Calculated properties

Crystal; Case; Functional; Remark; Result
reaction Cu(acac)2* → Cu(CH3C(O)CHC(CH2)O)(acac)* + H* on Al-terminated θ-CuAl2(001) precovered with 5.5 C2H5 per nm²; 1.83 nm² cell, acac: acetylacetonate; r2SCAN+rVV10//rev-vdW-DF2; "the same calculation in rev-vdW-DF2 missed its lab check on clean surfaces' barriers; the surface itself rearranges; it may split as it lands; the layer rearranges into a higher form than its reference, and a lower one may exist"; activation barrier from the adsorbed reactant 1.13 eV
Mo(110)-(2×1)-O (θ = 1/2, 3-fold hollow sites); N atom (bonded to 4 Mo of the surface) of adsorbed atomic N, coverage 0.89 × 10¹⁴ cm⁻²; PBEsol ΔSCF on r2SCAN+rVV10 geometries; -; core-level N 1s binding energy (from the Fermi level, calibrated to one measured line) 397.23 eV